DFT results

At the G₀W₀@PBEsol level, Zr3NbC4 (space group R-3m) (start: PBEsol) shows a lifetime of electrons at 2 eV by G0W0 from PBEsol of 9.7 fs, an inelastic mean free path of electrons at 2 eV by G0W0 from PBEsol of 4.7 nm, a lifetime of holes at 2 eV by G0W0 from PBEsol of 13.5 fs, an inelastic mean free path of holes at 2 eV by G0W0 from PBEsol of 5.3 nm and an inelastic mean free path of electrons at 5 eV by G0W0 from PBEsol of 1.1 nm.
At the G₀W₀@PBEsol level, L12 Fe3Ge shows a lifetime of electrons at 2 eV by G0W0 from PBEsol of 2.1 fs, an inelastic mean free path of electrons at 2 eV by G0W0 from PBEsol of 0.9 nm, an inelastic mean free path of electrons at 5 eV by G0W0 from PBEsol of 1.2 nm, a lifetime of holes at 2 eV by G0W0 from PBEsol of 3.4 fs, an inelastic mean free path of holes at 2 eV by G0W0 from PBEsol of 0.5 nm and a ratio of majority to minority electrons' paths at 2 eV by G0W0 from PBEsol of 11.9.
At the G₀W₀@PBEsol level, CsCl-type PtAl (start: PBEsol) shows a lifetime of electrons at 2 eV by G0W0 from PBEsol of 11.4 fs, an inelastic mean free path of electrons at 2 eV by G0W0 from PBEsol of 9.8 nm, a lifetime of holes at 2 eV by G0W0 from PBEsol of 5.8 fs, an inelastic mean free path of holes at 2 eV by G0W0 from PBEsol of 5.1 nm and an inelastic mean free path of electrons at 5 eV by G0W0 from PBEsol of 3.7 nm.
At the G₀W₀@PBEsol level, orthorhombic MnCoSi (space group Pnma) shows a lifetime of electrons at 2 eV by G0W0 from PBEsol of 3.4 fs, an inelastic mean free path of electrons at 2 eV by G0W0 from PBEsol of 1.0 nm, an inelastic mean free path of electrons at 5 eV by G0W0 from PBEsol of 0.7 nm, a lifetime of holes at 2 eV by G0W0 from PBEsol of 3.2 fs, an inelastic mean free path of holes at 2 eV by G0W0 from PBEsol of 0.3 nm and a ratio of majority to minority electrons' paths at 2 eV by G0W0 from PBEsol of 9.1.
At the G₀W₀@PBEsol level, LuCuGe (space group P-6m2) (start: PBEsol) shows a lifetime of electrons at 2 eV by G0W0 from PBEsol of 7.0 fs, an inelastic mean free path of electrons at 2 eV by G0W0 from PBEsol of 3.7 nm, a lifetime of holes at 2 eV by G0W0 from PBEsol of 4.9 fs, an inelastic mean free path of holes at 2 eV by G0W0 from PBEsol of 2.6 nm and an inelastic mean free path of electrons at 5 eV by G0W0 from PBEsol of 1.1 nm.
At the G₀W₀@PBEsol level, MnCo3 (space group Fm-3m) shows a lifetime of electrons at 2 eV by G0W0 from PBEsol of 3.2 fs, an inelastic mean free path of electrons at 2 eV by G0W0 from PBEsol of 0.9 nm, an inelastic mean free path of electrons at 5 eV by G0W0 from PBEsol of 1.0 nm, a lifetime of holes at 2 eV by G0W0 from PBEsol of 2.9 fs, an inelastic mean free path of holes at 2 eV by G0W0 from PBEsol of 0.5 nm and a ratio of majority to minority electrons' paths at 2 eV by G0W0 from PBEsol of 28.7.
At the G₀W₀@PBEsol level, Hf2GaSb3 (space group P-4m2) (start: PBEsol) shows a lifetime of electrons at 2 eV by G0W0 from PBEsol of 13.0 fs, an inelastic mean free path of electrons at 2 eV by G0W0 from PBEsol of 5.2 nm, a lifetime of holes at 2 eV by G0W0 from PBEsol of 5.8 fs, an inelastic mean free path of holes at 2 eV by G0W0 from PBEsol of 2.8 nm and an inelastic mean free path of electrons at 5 eV by G0W0 from PBEsol of 0.8 nm.
At the G₀W₀@PBEsol level, V2WMo (space group Fm-3m) (start: PBEsol) shows a lifetime of electrons at 2 eV by G0W0 from PBEsol of 14.1 fs, an inelastic mean free path of electrons at 2 eV by G0W0 from PBEsol of 5.9 nm, a lifetime of holes at 2 eV by G0W0 from PBEsol of 4.3 fs, an inelastic mean free path of holes at 2 eV by G0W0 from PBEsol of 1.4 nm and an inelastic mean free path of electrons at 5 eV by G0W0 from PBEsol of 0.9 nm.
According to G₀W₀@PBEsol, CaF2-type nickel disilicide (start: PBEsol) has a lifetime of electrons at 2 eV by G0W0 from PBEsol of 10.5 fs, an inelastic mean free path of electrons at 2 eV by G0W0 from PBEsol of 8.5 nm, a lifetime of holes at 2 eV by G0W0 from PBEsol of 14.4 fs, an inelastic mean free path of holes at 2 eV by G0W0 from PBEsol of 8.61 nm and an inelastic mean free path of electrons at 5 eV by G0W0 from PBEsol of 3.6 nm.
According to G₀W₀@PBEsol, rock-salt yttrium arsenide (space group Fm-3m) (start: PBEsol) has a lifetime of electrons at 2 eV by G0W0 from PBEsol of 11.9 fs, an inelastic mean free path of electrons at 2 eV by G0W0 from PBEsol of 9.8 nm, a lifetime of holes at 2 eV by G0W0 from PBEsol of 8.2 fs, an inelastic mean free path of holes at 2 eV by G0W0 from PBEsol of 2.6 nm and an inelastic mean free path of electrons at 5 eV by G0W0 from PBEsol of 2.0 nm.